Calculated properties

With r²SCAN+rVV10, we obtain for WRe3O12 (Pmm2) (remark: doubtful: it includes the strain energy of another functional's geometry) a formation enthalpy of -1.8 eV atom⁻¹.
Calculations on AuAlS2 (C2/m) with MACE-MPA-0 (machine-learned potential) yield a formation enthalpy of -0.5 eV atom⁻¹.
With GGA-PBEsol, we obtain for CuHfTiP3 (Pmm2) a formation enthalpy of -0.8 eV atom⁻¹.
Calculations on RbInH4 (I-4m2) with GGA-PBE yield a formation enthalpy of 0.0 eV atom⁻¹.
Calculations on LiCl (I4/mmm) with r²SCAN+rVV10 (remark: doubtful: it includes the strain energy of another functional's geometry) yield a formation enthalpy of -2.0 eV atom⁻¹. Experimentally, LiCl (Fm-3m) has a formation enthalpy of -97.7 kcal/mol (single crystal, 298 K).
With LDA, we obtain for Sn4Si3C (P3m1) (remark: doubtful: it includes the strain energy of another functional's geometry) a formation enthalpy of 0.6 eV atom⁻¹.
Calculations on PdCuSn2 (Pnnm) with GGA-PBEsol yield a formation enthalpy of -0.3 eV atom⁻¹.
With GGA-PBEsol, we obtain for TaNO (C2/m) a formation enthalpy of -2.0 eV atom⁻¹.
With rev-vdW-DF2, we obtain for ordered Hf0.25Ti0.75Si (Pm) a formation enthalpy of -0.8 eV atom⁻¹.
With GGA-PBEsol, we obtain for SiSSe (P3m1) (remark: doubtful: it includes the strain energy of another functional's geometry) a formation enthalpy of -0.5 eV atom⁻¹.
With GGA-PBEsol, we obtain for CdHgZnTe3 (P3m1) a formation enthalpy of -0.3 eV atom⁻¹.
With SevenNet-0+D3(BJ) (machine-learned potential), we obtain for ordered BaZr0.5Ti0.5O3 (P4/mmm) a formation enthalpy of -3.3 eV atom⁻¹.
With GGA-PBEsol, we obtain for NiCoSi2 (P4/mmm) a formation enthalpy of -0.5 eV atom⁻¹.
With LDA, we obtain for BiPbAsI2 (P-6m2) (remark: doubtful: it includes the strain energy of another functional's geometry) a formation enthalpy of -0.2 eV atom⁻¹.
Calculations on Na2CoO2F (P-3m1) with PBE+U yield a formation enthalpy of -2.0 eV atom⁻¹.
With r²SCAN, we obtain for BaTeO4 (F-43m) (remark: doubtful: it includes the strain energy of another functional's geometry) a formation enthalpy of -1.5 eV atom⁻¹.
With GGA-PBEsol, we obtain for Sr2TiN2F2 (I4/mmm) a formation enthalpy of -2.3 eV atom⁻¹.
With PET-OMat-S+D3(BJ) (machine-learned potential), we obtain for ZnSnS3 (R-3) a formation enthalpy of -0.6 eV atom⁻¹.
Calculations on ordered Ge0.5Si0.5O2 (R-3m) with MACE-MPA-0 (machine-learned potential) yield a formation enthalpy of -2.3 eV atom⁻¹.
With GGA-PBEsol, we obtain for RuCo8Ni (P3m1) a formation enthalpy of 0.1 eV atom⁻¹.
With GGA-PBEsol, we obtain for GaB3SbP3 (R3m) a formation enthalpy of 0.0 eV atom⁻¹.
With SCAN, we obtain for AlNiCu (I4mm) (remark: doubtful: it includes the strain energy of another functional's geometry) a formation enthalpy of -0.4 eV atom⁻¹.
With SevenNet-0 (machine-learned potential), we obtain for ScFeGe (P-62m) a formation enthalpy of -0.6 eV atom⁻¹.
With GGA-PBEsol, we obtain for ScCu2InO4 (C2/m) a formation enthalpy of -1.8 eV atom⁻¹.
Calculations on Co2PtNi (Pmmm) with PET-OMat-S (machine-learned potential) yield a formation enthalpy of 0.0 eV atom⁻¹.
With TPSS, we obtain for stishovite (SiO2) (P42/mnm) (remark: doubtful: it includes the strain energy of another functional's geometry) a formation enthalpy of -2.8 eV atom⁻¹. Experiment gives it a formation enthalpy of -874.4 kJ/mol, or -3.0207 eV/atom (stishovite, 298 K).
With MACE-MPA-0 (machine-learned potential), we obtain for Na2ZnSe2 (Ibam) a formation enthalpy of -0.9 eV atom⁻¹.
With MACE-MPA-0 (machine-learned potential), we obtain for Cs3BiCl6 (Fm-3m) a formation enthalpy of -1.7 eV atom⁻¹.
Calculations on NaNbOH3 (P-1) with GGA-PBEsol (remark: doubtful: it includes the strain energy of another functional's geometry) yield a formation enthalpy of -0.7 eV atom⁻¹.
With SevenNet-0 (machine-learned potential), we obtain for SmLa (Pm-3m) a formation enthalpy of 0.0 eV atom⁻¹.
With GGA-PBEsol, we obtain for Ba2Zr2Ni3O8 (I4/mmm) a formation enthalpy of -1.9 eV atom⁻¹.
With GGA-PBE, we obtain for Na3VP2 (Ibam) a formation enthalpy of -0.4 eV atom⁻¹.